Relaxed structures from a DFT study of an ordered alloy with Sc on 1 of 4 Ga sites in GaN (P63mc); wurtzite structure, neutral Ga3ScN4 cell of symmetry P3m1, Sc fills whole (0001) planes, in shear on (10-10) along [-12-10]

They can include metastable forms, forms that only their symmetry keeps from distorting, and reference structures, such as a clean host or a free molecule. Many lattices were held, and may come from another functional.

The crystal with its guest (Ga3ScN4), relaxed in r2SCAN with the lattice free:
{"group": "P3m1", "cell": {"a": 3.261, "c": 10.563}, "sites": [["Ga", "1a", 0, 0, 0.5002], ["Ga", "1b", "1/3", "2/3", 0.2577], ["Ga", "1b", "1/3", "2/3", 0.7431], ["N", "1a", 0, 0, 0.1991], ["N", "1a", 0, 0, 0.6862], ["N", "1b", "1/3", "2/3", 0.4436], ["N", "1b", "1/3", "2/3", 0.9271], ["Sc", "1a", 0, 0, 0.9971]]}

The crystal with its guest (Ga3ScN4), relaxed in r2SCAN with the lattice free:
{"group": "Cm", "cell": {"a": 5.54, "b": 3.198, "c": 10.499, "beta": 90.01}, "sites": [["Ga", "2a", 0.2082, 0.5, 0.2505], ["Ga", "2a", 0.2084, 0.5, 0.746], ["Ga", "2a", 0.375, 0, 0.4985], ["N", "2a", 0.2083, 0.5, 0.5632], ["N", "2a", 0.2085, 0.5, 0.0685], ["N", "2a", 0.3749, 0, 0.3157], ["N", "2a", 0.375, 0, 0.8197], ["Sc", "2a", 0.0418, 0, 0.984]]}

The crystal with its guest (3 Ga, 4 N and 1 Sc atoms), relaxed in r2SCAN with its shear strain held at 1.4% and its other strains free:
8
Lattice="-1.5905 0.0001 2.8249 3.2601 0 0 -0.0071 10.5623 0" pbc="T T T"
N 1.646 2.103 0.941
Ga 1.639 5.283 0.942
N 1.646 7.248 0.941
Sc 1.643 10.532 0.941
Ga 0.022 2.721 1.883
N 0.013 4.686 1.884
Ga 0.021 7.849 1.883
N 0.015 9.792 1.884

The crystal with its guest (3 Ga, 4 N and 1 Sc atoms), relaxed in r2SCAN with its shear strain held at 3.5% and its other strains free:
8
Lattice="-1.5299 0.0008 2.8274 3.2575 0 0 -0.0157 10.5593 0" pbc="T T T"
N 1.67 2.102 0.941
Ga 1.653 5.282 0.944
N 1.67 7.247 0.94
Sc 1.662 10.529 0.94
Ga 0.054 2.721 1.885
N 0.035 4.685 1.889
Ga 0.053 7.847 1.884
N 0.039 9.79 1.887

The crystal with its guest (3 Ga, 4 N and 1 Sc atoms), relaxed in r2SCAN with its shear strain held at 7% and its other strains free:
8
Lattice="-1.4257 0.0025 2.837 3.2467 0 0 -0.0292 10.5486 0" pbc="T T T"
N 1.707 2.1 0.94
Ga 1.677 5.277 0.946
N 1.705 7.241 0.937
Sc 1.691 10.517 0.937
Ga 0.109 2.718 1.894
N 0.075 4.681 1.903
Ga 0.104 7.841 1.892
N 0.077 9.783 1.898

The crystal with its guest (3 Ga, 4 N and 1 Sc atoms), relaxed in r2SCAN with its shear strain held at 10.5% and its other strains free:
8
Lattice="-1.3186 0.0044 2.8509 3.2302 0 0 -0.0397 10.5325 0" pbc="T T T"
N 1.742 2.096 0.937
N 1.741 7.232 0.931
Sc 1.719 10.498 0.933
Ga 1.699 5.27 0.95
Ga 0.166 2.714 1.908
N 0.115 4.675 1.924
Ga 0.159 7.832 1.903
N 0.117 9.772 1.917

The crystal with its guest (3 Ga, 4 N and 1 Sc atoms), relaxed in r2SCAN with its shear strain held at 14% and its other strains free:
8
Lattice="-1.2092 0.0077 2.8696 3.2092 0 0 -0.0538 10.5041 0" pbc="T T T"
N 1.774 2.09 0.935
N 1.773 7.216 0.922
Sc 1.746 10.468 0.926
Ga 1.712 5.256 0.958
Ga 0.221 2.706 1.927
Ga 0.212 7.814 1.915
N 0.155 9.752 1.941
N 0.151 4.665 1.955

The crystal with its guest (3 Ga, 4 N and 1 Sc atoms), relaxed in r2SCAN with its shear strain held at 17.5% and its other strains free:
8
Lattice="-1.0982 0.0126 2.8896 3.1847 0 0 -0.0833 10.47 0" pbc="T T T"
N 1.797 2.083 0.932
N 1.793 7.197 0.912
Sc 1.76 10.43 0.914
Ga 1.719 5.24 0.966
Ga 0.267 2.698 1.947
Ga 0.256 7.794 1.93
N 0.18 4.654 1.991
N 0.179 9.729 1.965

The crystal with its guest (3 Ga, 4 N and 1 Sc atoms), relaxed in r2SCAN with its shear strain held at 21% and its other strains free:
8
Lattice="-0.9856 0.0148 2.91 3.1573 0 0 -0.0826 10.4258 0" pbc="T T T"
N 1.832 2.073 0.922
N 1.83 7.171 0.904
Sc 1.802 10.38 0.902
Ga 1.737 5.217 0.971
Ga 0.328 2.684 1.963
N 0.222 4.637 2.025
Ga 0.318 7.765 1.953
N 0.226 9.697 1.998

The crystal with its guest (3 Ga, 4 N and 1 Sc atoms), relaxed in r2SCAN with its shear strain held at 24.5% and its other strains free:
8
Lattice="-0.8726 0.012 2.9296 3.1291 0 0 -0.0584 10.371 0" pbc="T T T"
N 1.879 2.058 0.91
N 1.878 7.138 0.894
Sc 1.86 10.315 0.894
Ga 1.774 5.187 0.971
Ga 0.4 2.663 1.981
Ga 0.39 7.724 1.973
N 0.284 9.654 2.04
N 0.283 4.612 2.056

The crystal with its guest (3 Ga, 4 N and 1 Sc atoms), relaxed in r2SCAN with its shear strain held at 28% and its other strains free:
8
Lattice="-0.759 0.006 2.9463 3.0996 0 0 -0.0271 10.3067 0" pbc="T T T"
N 1.93 2.042 0.893
N 1.929 7.099 0.882
Sc 1.93 10.238 0.878
Ga 1.816 5.15 0.972
Ga 0.473 2.636 1.997
Ga 0.462 7.675 1.992
N 0.347 4.582 2.089
N 0.346 9.6 2.082

The crystal with its guest (3 Ga, 4 N and 1 Sc atoms), relaxed in r2SCAN with its shear strain held at 26.25% and its other strains free:
8
Lattice="-0.8159 0.008 2.9382 3.1145 0 0 -0.0408 10.3399 0" pbc="T T T"
N 1.908 2.05 0.9
N 1.904 7.119 0.888
Sc 1.896 10.277 0.888
Ga 1.796 5.169 0.972
Ga 0.439 2.65 1.988
Ga 0.425 7.7 1.982
N 0.317 4.597 2.073
N 0.316 9.627 2.061

The crystal with its guest (3 Ga, 4 N and 1 Sc atoms), relaxed in r2SCAN with its shear strain held at 23.1% and its other strains free:
8
Lattice="-0.9177 0.0114 2.9224 3.1402 0 0 -0.065 10.3933 0" pbc="T T T"
N 1.862 2.063 0.913
N 1.861 7.151 0.898
Sc 1.838 10.341 0.9
Ga 1.761 5.199 0.97
Ga 0.372 2.67 1.973
N 0.261 4.621 2.043
Ga 0.363 7.74 1.965
N 0.263 9.67 2.026

The crystal with its guest (3 Ga, 4 N and 1 Sc atoms), relaxed in PBEsol with its shear strain held at 1.4% and its other strains free:
8
Lattice="-1.5877 0.0001 2.8198 3.2543 0 0 -0.0082 10.542 0" pbc="T T T"
N 1.643 2.093 0.94
Ga 1.637 5.272 0.94
N 1.642 7.237 0.939
Sc 1.639 10.514 0.939
Ga 0.021 2.71 1.88
N 0.013 4.675 1.88
Ga 0.019 7.838 1.88
N 0.014 9.78 1.88

The crystal with its guest (3 Ga, 4 N and 1 Sc atoms), relaxed in PBEsol with its shear strain held at 3.5% and its other strains free:
8
Lattice="-1.527 0.0008 2.8223 3.2514 0 0 -0.0173 10.5391 0" pbc="T T T"
N 1.666 2.093 0.939
Ga 1.651 5.27 0.941
N 1.666 7.235 0.938
Sc 1.657 10.511 0.939
Ga 0.053 2.709 1.883
N 0.035 4.674 1.885
Ga 0.05 7.836 1.881
N 0.037 9.778 1.883

The crystal with its guest (3 Ga, 4 N and 1 Sc atoms), relaxed in PBEsol with its shear strain held at 7% and its other strains free:
8
Lattice="-1.4231 0.0027 2.8318 3.2409 0 0 -0.0324 10.5294 0" pbc="T T T"
N 1.703 2.091 0.938
Ga 1.672 5.266 0.945
N 1.702 7.23 0.934
Sc 1.686 10.5 0.936
Ga 0.106 2.707 1.892
N 0.072 4.671 1.9
Ga 0.102 7.831 1.888
N 0.075 9.772 1.895

The crystal with its guest (3 Ga, 4 N and 1 Sc atoms), relaxed in PBEsol with its shear strain held at 10.5% and its other strains free:
8
Lattice="-1.3161 0.0064 2.8458 3.2241 0 0 -0.0546 10.5119 0" pbc="T T T"
N 1.734 2.087 0.938
N 1.73 7.22 0.927
Sc 1.706 10.481 0.929
Ga 1.686 5.258 0.95
Ga 0.158 2.704 1.907
N 0.103 4.665 1.924
Ga 0.149 7.822 1.897
N 0.106 9.762 1.911

The crystal with its guest (3 Ga, 4 N and 1 Sc atoms), relaxed in PBEsol with its shear strain held at 14% and its other strains free:
8
Lattice="-1.2066 0.0124 2.8642 3.2025 0 0 -0.0778 10.4851 0" pbc="T T T"
N 1.761 2.082 0.938
N 1.757 7.206 0.917
Sc 1.724 10.453 0.919
Ga 1.696 5.246 0.958
Ga 0.208 2.699 1.927
Ga 0.197 7.807 1.909
N 0.136 9.745 1.932
N 0.135 4.658 1.956

The crystal with its guest (3 Ga, 4 N and 1 Sc atoms), relaxed in PBEsol with its shear strain held at 17.5% and its other strains free:
8
Lattice="-1.0954 0.019 2.8843 3.1775 0 0 -0.0964 10.4501 0" pbc="T T T"
N 1.789 2.076 0.936
N 1.784 7.187 0.906
Sc 1.747 10.415 0.908
Ga 1.706 5.23 0.966
Ga 0.26 2.691 1.949
Ga 0.247 7.787 1.922
N 0.167 4.647 1.991
N 0.169 9.723 1.959

The crystal with its guest (3 Ga, 4 N and 1 Sc atoms), relaxed in PBEsol with its shear strain held at 21% and its other strains free:
8
Lattice="-0.9832 0.0196 2.9047 3.1503 0 0 -0.0999 10.4053 0" pbc="T T T"
N 1.825 2.065 0.927
N 1.818 7.16 0.896
Sc 1.782 10.364 0.897
Ga 1.726 5.206 0.971
Ga 0.304 7.757 1.941
Ga 0.319 2.676 1.968
N 0.21 4.628 2.026
N 0.21 9.689 1.992

The crystal with its guest (3 Ga, 4 N and 1 Sc atoms), relaxed in PBEsol with its shear strain held at 24.5% and its other strains free:
8
Lattice="-0.8703 0.0147 2.9242 3.1219 0 0 -0.0813 10.3484 0" pbc="T T T"
N 1.873 2.05 0.91
N 1.862 7.125 0.885
Sc 1.835 10.296 0.888
Ga 1.76 5.174 0.974
Ga 0.39 2.652 1.983
Ga 0.371 7.714 1.964
N 0.263 9.643 2.032
N 0.266 4.602 2.06

The crystal with its guest (3 Ga, 4 N and 1 Sc atoms), relaxed in PBEsol with its shear strain held at 28% and its other strains free:
8
Lattice="-0.756 0.0116 2.9402 3.0907 0 0 -0.0479 10.2838 0" pbc="T T T"
N 1.921 2.034 0.891
N 1.916 7.087 0.876
Sc 1.908 10.219 0.871
Ga 1.801 5.138 0.97
Ga 0.461 2.627 1.998
Ga 0.447 7.665 1.988
N 0.33 4.573 2.09
N 0.328 9.592 2.075

The crystal with its guest (3 Ga, 4 N and 1 Sc atoms), relaxed in PBEsol with its shear strain held at 22.54% and its other strains free:
8
Lattice="-0.9332 0.0169 2.9137 3.1373 0 0 -0.0865 10.3799 0" pbc="T T T"
N 1.848 2.058 0.918
N 1.841 7.145 0.892
Sc 1.809 10.333 0.895
Ga 1.743 5.191 0.972
Ga 0.353 2.665 1.974
N 0.237 4.616 2.041
Ga 0.337 7.737 1.952
N 0.237 9.668 2.011

The crystal with its guest (3 Ga, 4 N and 1 Sc atoms), relaxed in RPBE with its shear strain held at 1.4% and its other strains free:
8
Lattice="-1.6175 0.0001 2.8728 3.3155 0 0 -0.0059 10.7352 0" pbc="T T T"
N 1.674 2.121 0.957
Ga 1.668 5.37 0.957
N 1.674 7.372 0.957
Sc 1.671 10.7 0.957
Ga 0.023 2.758 1.915
N 0.015 4.759 1.916
Ga 0.022 7.987 1.915
N 0.016 9.968 1.916

The crystal with its guest (3 Ga, 4 N and 1 Sc atoms), relaxed in RPBE with its shear strain held at 3.5% and its other strains free:
8
Lattice="-1.5559 0.0005 2.8754 3.3128 0 0 -0.0128 10.7326 0" pbc="T T T"
N 1.699 2.12 0.957
Ga 1.683 5.369 0.959
N 1.699 7.371 0.956
Sc 1.692 10.697 0.956
Ga 0.058 2.758 1.918
N 0.039 4.758 1.92
Ga 0.056 7.986 1.917
N 0.041 9.966 1.919

The crystal with its guest (3 Ga, 4 N and 1 Sc atoms), relaxed in RPBE with its shear strain held at 7% and its other strains free:
8
Lattice="-1.4504 0.002 2.8849 3.3028 0 0 -0.024 10.7236 0" pbc="T T T"
N 1.738 2.118 0.956
Ga 1.706 5.365 0.963
N 1.738 7.366 0.952
Sc 1.723 10.687 0.954
Ga 0.116 2.756 1.927
N 0.08 4.755 1.934
Ga 0.112 7.981 1.923
N 0.083 9.961 1.93

The crystal with its guest (3 Ga, 4 N and 1 Sc atoms), relaxed in RPBE with its shear strain held at 10.5% and its other strains free:
8
Lattice="-1.3419 0.0043 2.8996 3.287 0 0 -0.036 10.7068 0" pbc="T T T"
N 1.773 7.356 0.947
Sc 1.752 10.669 0.95
N 1.773 2.114 0.954
Ga 1.726 5.358 0.969
Ga 0.174 2.752 1.94
Ga 0.168 7.972 1.933
N 0.124 9.949 1.949
N 0.12 4.749 1.958

The crystal with its guest (3 Ga, 4 N and 1 Sc atoms), relaxed in RPBE with its shear strain held at 14% and its other strains free:
8
Lattice="-1.2312 0.0067 2.9181 3.2665 0 0 -0.0472 10.6823 0" pbc="T T T"
N 1.806 7.342 0.939
Sc 1.78 10.642 0.943
N 1.806 2.107 0.951
Ga 1.743 5.346 0.976
Ga 0.224 7.957 1.946
Ga 0.233 2.745 1.958
N 0.16 4.74 1.987
N 0.164 9.932 1.972

The crystal with its guest (3 Ga, 4 N and 1 Sc atoms), relaxed in RPBE with its shear strain held at 17.5% and its other strains free:
8
Lattice="-1.1187 0.01 2.9386 3.2426 0 0 -0.057 10.6514 0" pbc="T T T"
N 1.839 2.099 0.947
N 1.839 7.324 0.93
Sc 1.809 10.607 0.935
Ga 1.758 5.332 0.982
Ga 0.293 2.737 1.977
N 0.2 4.728 2.02
Ga 0.282 7.939 1.962
N 0.204 9.911 2

The crystal with its guest (3 Ga, 4 N and 1 Sc atoms), relaxed in RPBE with its shear strain held at 21% and its other strains free:
8
Lattice="-1.0054 0.0107 2.9593 3.2169 0 0 -0.0579 10.6118 0" pbc="T T T"
N 1.876 2.088 0.94
N 1.873 7.3 0.92
Sc 1.847 10.561 0.925
Ga 1.78 5.312 0.99
Ga 0.356 2.724 1.995
Ga 0.342 7.914 1.98
N 0.25 9.882 2.032
N 0.246 4.711 2.056

The crystal with its guest (3 Ga, 4 N and 1 Sc atoms), relaxed in RPBE with its shear strain held at 28% and its other strains free:
8
Lattice="-0.7758 0.0049 2.9965 3.1599 0 0 -0.0188 10.5088 0" pbc="T T T"
N 1.965 2.058 0.911
N 1.965 7.238 0.902
Sc 1.964 10.439 0.9
Ga 1.846 5.256 0.994
Ga 0.496 2.684 2.025
Ga 0.483 7.84 2.024
N 0.362 4.662 2.12
N 0.366 9.8 2.11

The crystal with its guest (3 Ga, 4 N and 1 Sc atoms), relaxed in RPBE with its shear strain held at 24.5% and its other strains free:
8
Lattice="-0.8906 0.0089 2.9794 3.1884 0 0 -0.0435 10.5637 0" pbc="T T T"
N 1.918 2.074 0.926
N 1.917 7.271 0.911
Sc 1.9 10.505 0.915
Ga 1.809 5.286 0.993
Ga 0.425 2.706 2.011
Ga 0.411 7.88 2.001
N 0.301 4.689 2.089
N 0.305 9.844 2.071
